Computed values

[RPBE//r2SCAN+rVV10] otherwise clean Si(001)-2×1, with its top layer of Ge, reaction B(C2H5)2* → BC2H5* + H* + C2H4(g) (β-hydride elimination; the group's β H atom goes to a surface Ge atom that is three or more bonds from its site) at the two atoms of one dimer (Ge-B(C2H5)2 and Ge-H), 2.36 nm² cell (remark: not checked against measurements; a spin crossing wasn't calculated; the saddle covers only part of the step): activation energy barrier (Ea) = 1.97 eV, energetic span of the reaction path, desorption included (largest rise from any state to a later one) = 2.10 eV
[HSE06-D3(BJ)//r2SCAN+rVV10] α-quartz SiO2(0001) surface with 9.7 geminal OH groups per nm², etch step (*O)SiCl3 + HCl(g) → *OH + SiCl4(g) (HCl breaking the last Si-O back bond; once the site has reacted with 1 HCl), 1.44 nm² slab model (remark: r2SCAN+rVV10 missed its lab check on barriers; a higher saddle may lie on the way): E(TS) − E(adsorbed reactants) = 2.27 eV, saddle-point energy relative to the separated-reactant asymptote = 1.92 eV, reverse barrier height measured from the adsorbed product state = 2.43 eV
[HSE06-D3(BJ)//r2SCAN+rVV10 with a ωB97M-V cluster correction] H/Si(111) at a coverage of one H on every top-layer Si atom, etch step (*Si)GeH2Cl + H2O(g) → *SiH + GeH2Cl(OH)(g) (H2O breaking the last Ge-Si back bond), 1.15 nm² slab model (remark: r2SCAN+rVV10 missed its lab check on barriers; a lower path may exist): E(TS) − E(adsorbed reactants) = 1.94 eV, saddle-point energy relative to the separated-reactant asymptote = 1.72 eV, reverse barrier height measured from the adsorbed product state = 1.64 eV
[RPBE//r2SCAN+rVV10] amorphous Si3N4 with 4.3 NH2 and 4.3 NH per nm², etch step (*N)2(*NH)Si(OH) + H2O(g) → (*N)2Si(OH)2···*NH2 (H2O adding across the Si-N back bond (to *NH), with a neighbouring group of the surface as the proton's relay), at the Si that starts bonded to O at 1.64, N at 1.71, N at 1.79 and N at 1.86 Å, 1.16 nm² cell (remark: r2SCAN+rVV10 missed its lab check on barriers; its edge-sharing tetrahedra may be unusually reactive; one patch of a glass that a learned potential made; one site of one small amorphous model; other bonds change too; the surface is metastable, as it has a lower form): E(TS) − E(adsorbed reactants) = 2.55 eV, saddle-point energy relative to the separated-reactant asymptote = 2.27 eV, backward barrier = 4.36 eV
[HSE06-D3(BJ)//r2SCAN+rVV10 with a CCSD(T) cluster correction] diamond(110) otherwise covered with H, reaction SiH3* → SiH2* + H* (decomposition of an adsorbed fragment; the group's H moves to a surface C atom that is bonded to its site) at two bonded surface atoms (C-SiH3 and bare C), lateral cell size 1.07 nm² (remark: r2SCAN+rVV10 missed its lab check on barriers; the reference surface relaxed to a lower form): reaction barrier = 1.11 eV, reverse activation barrier Ea,r = 1.33 eV
[RPBE//r2SCAN+rVV10] bare W(110), etch step CF4(g) → CF2 (on 1 W) + 2 F (each on 1 W) (CF4 breaking its C-F bond), 1.13 nm² cell (remark: not checked against measurements): forward activation barrier starting from the adsorbed reactant = 1.27 eV, saddle-point energy relative to the separated reactants = 1.41 eV, barrier height for the reverse reaction = 3.31 eV, overall energy barrier (largest energy rise from any state to any later state) = 1.41 eV
[HSE06-D3(BJ)//r2SCAN+rVV10 with a ωB97M-V cluster correction] H/Ge(100)-(2×1) with H-Ge-Ge-H dimers, etch step (*Ge)2(*GeH)GeCl + H2O(g) → (*Ge)2GeCl(OH) + *GeH2 (H2O breaking the Ge-Ge dimer bond), 1.28 nm² slab model (remark: r2SCAN+rVV10 missed its lab check on barriers): E(TS) − E(adsorbed reactants) = 1.34 eV, saddle-point energy relative to the separated-reactant asymptote = 1.07 eV, backward barrier = 1.20 eV
[rev-vdW-DF2 on r2SCAN+rVV10 geometries] non-crystalline Hf2Si2O5N2, reaction Si-O + HBr → Si-Br + H-O of one molecule with one Si-O bond, for the bond with the lowest-energy transition state found (remark: barely checked against measurements; a learned potential made the glass; probably about 0.2 eV too low, to judge by coupled cluster on molecules; the search is unsure in glasses with a metal; the molecule may have easier ways to react; the attacked bond doesn't fully break; includes the molecule's move from another atom, where it may react more easily): E_act with respect to the molecule's most favorable state next to the bond = 0.45 eV
[ωB97M-V//r2SCAN+rVV10] hydroxylated α-Al2O3(0001), with 5.1 terminal OH and 5.1 bridging OH per nm², reaction O-H* + SiH3(NiPr2) → O-SiH3* + HNiPr2 (first ligand exchange), 1.37 nm² cell (remark: r2SCAN+rVV10 missed its lab check on barriers): surface reaction barrier from the adsorbed reactant, E_act = 0.89 eV, ΔETS with reactants at infinite separation as reference = 0.13 eV, activation energy of the reverse reaction starting from the adsorbed products = 1.49 eV, energetic span of the reaction path, desorption included (largest rise from any state to a later one) = 0.89 eV
[r2SCAN+rVV10] H-covered 4H-SiC(000-1), reaction Cl(g) + H* → HCl(g) (abstraction by a radical) at a surface C atom, 0.98 nm² cell (remark: this method missed its lab check on barriers; a state is metallic, and so sensitive to the k-mesh; no saddle was found; the surface has already gained unpaired spins): E(TS) − E(adsorbed reactants) = 0.86 eV
[r2SCAN+rVV10] clean (-111) facet of m-HfO2, ligand transfer O* + WOF4 → O-WOF3* + F*, which hands F to a top Hf atom (originally bonded to 6 O), A = 1.31 nm² per surface cell (remark: not checked against measurements; a higher saddle may lie on the way; the saddle covers only part of the step; the saddle may be that of another motion): forward activation barrier starting from the adsorbed reactant = 0.44 eV, saddle-point energy relative to the separated reactants = -2.90 eV, barrier height for the reverse reaction = 0.17 eV
[ωB97M-V//r2SCAN+rVV10] hydroxylated bixbyite In2O3(111), with 3.4 bridging OH per nm², reaction O-H* + InCl3 → O-InCl2* + HCl (first ligand exchange), 1.78 nm² cell (remark: r2SCAN+rVV10 missed its lab check on barriers; a barrierless path may exist; a higher saddle may lie on the way; the saddle may be that of another motion): surface reaction barrier from the adsorbed reactant, E_act = 1.79 eV, ΔETS with reactants at infinite separation as reference = -0.95 eV, energetic span of the reaction path, desorption included (largest rise from any state to a later one) = 2.26 eV
[r2SCAN+rVV10] otherwise unpassivated InAs(110) surface, reaction PH2* → PH* + H* (decomposition of an adsorbed fragment; the group's H moves to a surface As atom that is three or more bonds from its site) at two bonded surface atoms (In-PH2 and As-H), lateral cell area of 1.57 nm² (remark: this method missed its lab check on barriers; the surface rearranged as it relaxed): activation energy barrier (Ea) = 1.45 eV, reverse activation barrier Ea(rev) = 0.27 eV
[rev-vdW-DF2 on r2SCAN+rVV10 geometries] non-crystalline SnO2, reaction Sn-O + HBr → Sn-Br + H-O of one molecule with one Sn-O bond, bond selected as typical, Sn–O distance 2.05 Å, first shell of 6 O for the attacked Sn and 3 Sn for the leaving O, Sn–O–Sn angles involving the bond 102°, 130° (remark: barely checked against measurements; a learned potential made the glass; other bonds change too; probably about 0.2 eV too low, to judge by coupled cluster on molecules; the search is unsure in glasses with a metal): E_act with respect to the molecule's most favorable state next to the bond = 0.14 eV
[r2SCAN+rVV10] bare (0001) face of hexagonal-phase La2O3, etch step F2(g) → F (on 2 La and 1 O) + F (on 3 La), with the surface's La-O formed (F2 breaking its F-F bond), 1.20 nm² slab model (remark: not checked against measurements; no saddle was found): activation barrier with respect to the path's initial configuration = 0.00 eV
[r2SCAN+rVV10] LiF (100) surface, ligand transfer F* + GaCl3 → Cl* + GaFCl2, which hands Cl to a top Li atom (originally bonded to 5 F), A = 1.18 nm² per surface cell (remark: this method missed its lab check on barriers; no saddle was found; the product has a lower form): forward activation barrier starting from the adsorbed reactant = 3.68 eV
[RPBE//r2SCAN+rVV10] hydroxylated m-ZrO2(-111) with 4.5 bridging OH per nm², reaction O-H* + Zr(OMe)4 → O-Zr(OMe)3* + MeOH (first ligand exchange), lateral cell size 1.33 nm² (remark: r2SCAN+rVV10 missed its lab check on barriers): E(TS) − E(adsorbed reactants) = 0.40 eV, saddle-point energy relative to the reactant asymptote = -0.86 eV, Ea,rev (from adsorbed products) = 0.16 eV, overall barrier for reaction and desorption, taken as the largest uphill energy difference from any earlier to any later state = 0.40 eV
[rev-vdW-DF2 on r2SCAN+rVV10 geometries] Si46N32C26H28 model of a-SiCN:H at 21 at% H, reaction Si-C + HCl → Si-Cl + H-C of one molecule with one Si-C bond, for the bond with the lowest-energy transition state found (remark: barely checked against measurements; the glass is a bond-switching model; this glass's gap and easiest reactions may be those of defects; probably about 0.2 eV too low, to judge by coupled cluster on molecules; the molecule may have easier ways to react): E_act with respect to the molecule's most favorable state next to the bond = 1.04 eV
[RPBE//r2SCAN+rVV10] clean (110)-oriented InAs surface, reaction Bi (adatom) + As (top layer) → Bi (top layer) + As (adatom) (an adatom's exchange into the top layer), lateral cell area of 1.57 nm² (remark: not checked against measurements): activation energy barrier (Ea) = 0.73 eV, reverse activation energy from an intermediate = 0.56 eV
[HSE06-D3(BJ)//r2SCAN+rVV10] otherwise unpassivated AlN(10-10) surface, reaction Ga(CH3)2* → GaCH3* + CH3* (decomposition of an adsorbed fragment; the group's CH3 moves to a surface Al atom that is three or more bonds from its site, and its Ga atom bonds to a surface N atom that is two bonds from its site) at two bonded surface atoms (Al-H and N-Ga(CH3)2), lateral cell area of 1.23 nm² (remark: r2SCAN+rVV10 missed its lab check on barriers): activation energy barrier (Ea) = 0.28 eV, reverse activation barrier Ea(rev) = 0.30 eV
[r2SCAN+rVV10] non-crystalline HfSiO4, reaction Hf-O + CH3OH → Hf-OCH3 + H-O of one molecule with one Hf-O bond, for the bond with the lowest-energy transition state found (remark: barely checked against measurements; a learned potential made the glass; probably about 0.2 eV too low, to judge by coupled cluster on molecules; the search is unsure in glasses with a metal; includes the molecule's move from another atom, where it may react more easily): E_act with respect to the molecule's most favorable state next to the bond = 0.35 eV
[rev-vdW-DF2//r2SCAN+rVV10] bare GaP(110), etch step *GaBr + HBr(g) → *GaBr-Br + H (on 1 P), where Br is shared with Ga (HBr splitting its H-Br bond; once the site has reacted with 1 HBr), 1.25 nm² cell (remark: not checked against measurements; a barrierless path may exist; a higher saddle may lie on the way; the saddle covers only a later part of the step): reaction barrier with respect to the path's starting point = 0.87 eV, saddle-point energy relative to the separated reactants = -0.72 eV
[r2SCAN+rVV10] bare GaSb(110), etch step *Ga + *SbH2 + HCl(g) → *Ga-Cl + SbH3(g) (HCl turning SbH2 into SbH3; once the site has reacted with 2 HCl), 1.58 nm² cell (remark: not checked against measurements; a higher saddle may lie on the way; the saddle covers only a later part of the step): E(TS) − E(adsorbed reactants) = 0.67 eV, saddle-point energy relative to the separated-reactant asymptote = 0.24 eV
[rev-vdW-DF2//r2SCAN+rVV10] bare rutile GeO2(110), etch step CH3F(g) → CH3 (on 1 O) + F (on 1 Ge) (CH3F breaking its C-F bond), 1.07 nm² cell (remark: not checked against measurements; sensitive to the slab's thickness): E(TS) − E(adsorbed reactants) = 1.45 eV, saddle-point energy relative to the separated-reactant asymptote = 0.79 eV, backward barrier = 2.52 eV